Calculated properties

Compound, Method, Remark, Result
amorphous 59.4SnO2·31.2SiO2·4.2Ga2O3·5.2ZnO, r2SCAN, a learned potential made the glass, static dielectric constant 10.4
amorphous 17Al2O3·31.6TiO2·29.2ZrO2·22.2HfO2, r2SCAN, a learned potential made the glass, static dielectric constant 18.6
amorphous 37Ta2O5·63GeO2, r2SCAN, a learned potential made the glass, static dielectric constant 11.7
amorphous As23Sb19Se58, r²SCAN with HSE06's shift, "a learned potential made the glass; this method failed a lab check: Tauc gap, between like materials", calculated Tauc gap 1.42 eV
amorphous Ge31Sb19Te28Se22, r²SCAN+rVV10, a learned potential made the glass, density 5.358 g/cm³; Young's modulus 25.9 GPa; mean coordination 2.85; mean bond length 2.662 Å; formation energy -0.0291 eV/atom
amorphous 36.1Ga2O3·44.9ZnO·19WO3, r²SCAN with HSE06's shift, a learned potential made the glass, refractive index at 633 nm 1.929
amorphous 33.3B2O3·52ZnO·14.7TiO2, r²SCAN+rVV10, a learned potential made the glass, density 3.673 g/cm³; Young's modulus 71.7 GPa; mean coordination of the cations 3.90; mean bond length 1.737 Å; formation energy -2.31 eV/atom
amorphous Hf0.54Zr0.2Y0.15Si0.11O1.065N0.573, r²SCAN with HSE06's shift, a learned potential made the glass, calculated Tauc gap 3.48 eV; refractive index at 633 nm 2.304
amorphous 78.4HfO2·13.4MgO·3.1Al2O3·5.2SiO2, r²SCAN+rVV10, a learned potential made the glass, density 8.245 g/cm³; Young's modulus 140 GPa; mean coordination of the cations 5.94; mean bond length 2.065 Å; formation energy -3.58 eV/atom
amorphous As33Sb21In16Se30, r²SCAN with HSE06's shift, "a learned potential made the glass; this method failed a lab check: Tauc gap, between like materials", calculated Tauc gap 0.529 eV
amorphous 52TiO2·25ZrO2·23HfO2, r²SCAN with HSE06's shift, a learned potential made the glass, calculated Tauc gap 4.21 eV; refractive index at 633 nm 2.297
amorphous Sn58Zn22In20 oxide, r2SCAN, a learned potential made the glass, static dielectric constant 15.2